Simulation summary

Q: What does HSE give for H-decorated O vacancy near the interface of amorphous HfO₂ on amorphous InGa₃Zn₂O₈ (within non-crystalline HfO₂, 5.8 Å from interface no. 1) (remark: one site in one model; shallow levels aren't counted; the passivant doesn't stay bonded at the defect)?
A: The charge state stable throughout the band gap of amorphous InGa₃Zn₂O₈ is 3 e.

Q: What does r2SCAN+rVV10 give for a free-standing (112̄0)-cut membrane of corundum-structured Al₂O₃ (R3̄c) comprising 6 cationic layers (planes indexed using lattice constants 4.8, 4.8, 13.0 Å, after adsorption of 2 NH₃ on each face of the 36 Å² cell) (remark: not checked against measurements)?
A: The ⟨d_M–O⟩ for surface μ_4-O is 1.95 angstrom and the average Bader charge of 4-fold coordinated surface O is -1.68 e.

Q: What does rev-vdW-DF2 give for the reaction HCHO* → HCO* + H* on Ir(111) precovered with 13.6 F per nm² (1.03 nm² cell) (remark: this method missed its lab check on clean surfaces' barriers)?
A: The barrier height from the adsorbed reactant to the transition state is 0.61 eV and the reverse activation barrier from the separately adsorbed products is 0.93 eV.

Q: What does PBEsol ΔSCF on r2SCAN+rVV10 geometries give for a surface Hf atom (bonded to 6 O, and to F of the adsorbate; 1.3 Å below the adsorbate-free surface's top heavy atom; one of 2 alike) beside intact adsorbed WF6 on bare (1̄11) surface of monoclinic HfO₂ (adsorbed at an areal density of 0.76/nm²) (remark: its lab check passed, but had no case like this; its calibration, in a metal, may not carry over; at best metastable, as a reacted form is lower; less sure for a transition metal in a compound)?
A: The Hf 4f7/2 core ionization energy (relative to the vacuum level of the surface with no adsorbate, calibrated using one experimental peak) is 21.38 eV.